Calculated properties

PBEsol ΔSCF on r2SCAN+rVV10 geometries predicts that an F atom (in C5HF6O2; bonded to C; one of 6 alike) of reacted hexafluoroacetylacetone (enol) (split into C5HF6O2 (on Hf) and H (on O)) on (-111)-oriented monoclinic HfO2 with a hydroxylated surface holding 2.3 terminal OH, 2.3 bridged OH and 2.3 H2O per square nanometre (coverage 0.76 per nm²) (remark: its lab check passed, but had no case like this; other products may be lower) has a F 1s core ionization energy (relative to the vacuum level of the surface with no adsorbate, calibrated using one experimental peak) of 693.28 eV.